compound & space group & system & functional & result \\
\hline
ordered In$_{0.5}$Ga$_{0.5}$Sb$_{0.75}$P$_{0.25}$ & R3m, #160 & (0001) in-plane biaxial strain of +2% & PET-OMat-S (machine-learned potential) & E$_{strain}$ 6.489 meV/atom; mean in-plane stress (negative in compression) 1.666 GPa \\
SbB$_7$N$_8$ & Cm, #8 & ε = +1.5% along [010], all other strain components zero & GFN1-xTB (tight binding) & E$_{strain}$ 5.052 meV/atom; axial stress under uniaxial loading (tensile positive) 9.672 GPa \\
ordered In$_{0.5}$Al$_{0.5}$GaO$_3$ & Cm, #8 & ε = +3.6% along [100], all other strain components zero & GGA-PBEsol & E$_{strain}$ 8.047 meV/atom; axial stress under uniaxial loading (tensile positive) 6.514 GPa \\
Ti$_3$NiSi$_4$ & Pm, #6 & (001) in-plane biaxial strain of +2% & PET-MAD-S 1.6 (machine-learned potential) & E$_{strain}$ 6.733 meV/atom; mean in-plane stress (negative in compression) 3.420 GPa \\
TiSnS$_4$ & P3m1, #156 & ε_[11$\bar{2}$0] = -2.25%, uniaxial & PBE+D3(BJ) & E$_{strain}$ 4.552 meV/atom; axial stress under uniaxial loading (tensile positive) -3.094 GPa \\
B2 RuAl & Pm$\bar{3}$m, #221 & (111) in-plane biaxial strain of +2% & CHGNet 0.3.0 (machine-learned potential) & E$_{strain}$ 6.874 meV/atom; mean in-plane stress (negative in compression) 4.157 GPa \\
Co$_3$Pd$_3$In$_2$Bi$_2$ & Pmm2, #25 & (010) in-plane biaxial strain of -1% & PET-OMat-S (machine-learned potential) & E$_{strain}$ 2.505 meV/atom; mean in-plane stress (negative in compression) -2.185 GPa \\
KLaHf2O6 & I-42m & +1.5% uniaxial strain along [001] & MACE-MPA-0+D3(BJ) (machine-learned potential) & E$_{strain}$ 2.388 meV/atom; axial stress under uniaxial loading (tensile positive) 3.688 GPa \\
beta-Ta & P4$_2$/mnm, #136 & ε = -3% along [001], all other strain components zero & spline MEAM (force field) & E$_{strain}$ 18.76 meV/atom; axial stress under uniaxial loading (tensile positive) -11.17 GPa \\
ordered Ge$_{0.75}$Si$_{0.25}$ & R$\bar{3}$m, #166 & (0001) in-plane biaxial strain of +1.5% & GFN1-xTB (tight binding) & E$_{strain}$ 4.621 meV/atom; mean in-plane stress (negative in compression) 2.041 GPa \\
HfTiSi2 & P21/m & -0.8% uniaxial strain along [001] & MACE-MPA-0 (machine-learned potential) & E$_{strain}$ 0.497 meV/atom; axial stress under uniaxial loading (tensile positive) -1.239 GPa \\
MnZnS2 & Cm & +1.5% biaxial strain in the (001) plane & PET-OMat-S (machine-learned potential) & E$_{strain}$ 3.435 meV/atom; mean in-plane stress (negative in compression) 1.679 GPa \\
ordered Ge$_{0.5}$Si$_{0.5}$O$_2$ & P2$_1$, #4 & ε_[100] = +1.5%, uniaxial & SevenNet-l3i5 (machine-learned potential) & E$_{strain}$ 0.565 meV/atom; axial stress under uniaxial loading (tensile positive) 0.783 GPa \\
ordered SnSe$_{0.25}$Te$_{0.75}$ & P4/mmm, #123 & (001)-plane biaxial strain: -4.5%, cell clamped out of plane & r²SCAN & E$_{strain}$ 61.95 meV/atom; mean in-plane stress (negative in compression) -8.133 GPa \\
cubic KNbO$_3$ & - & (001)-plane biaxial strain: +2.25%, cell clamped out of plane & GGA-PBEsol & E$_{strain}$ 17.57 meV/atom; mean in-plane stress (negative in compression) 9.693 GPa \\
HfTi3O8 & C222 & +3% biaxial strain in the (010) plane & GFN1-xTB (tight binding) & E$_{strain}$ 11.24 meV/atom; mean in-plane stress (negative in compression) 5.544 GPa \\